Computed values

compound  space group  method  vibrational free energy (50 K) [meV/atom]  vibrational free energy (100 K) [meV/atom]  vibrational free energy (200 K) [meV/atom]  vibrational free energy (298 K) [meV/atom]  vibrational free energy (600 K) [meV/atom]  vibrational free energy (1000 K) [meV/atom]
CuAuS  Cmcm  r2SCAN  31  24  -1  -37  -187  -446
Cs3OCl  Pnma, #62  r2SCAN+rVV10  16  7  -26  -71  -254  -556
ScAuGe  F-43m, #216  r2SCAN  29  25  5  -26  -165  -407
NbP2S6  P1, #1  r2SCAN+rVV10  50  47  34  11  -97  -297
PdGe2  Fm-3m, #225  r2SCAN  23  17  -8  -45  -201  -467
Ba2SnBiAs  P21/m, #11  r2SCAN+rVV10  14  5  -30  -77  -264  -572
rock salt thallium(I) bromide  Fm-3m, #225  r2SCAN+rVV10  6  -9  -55  -113  -335  -691
calcium gallate  Pna21, #33  r2SCAN  67  65  55  38  -50  -222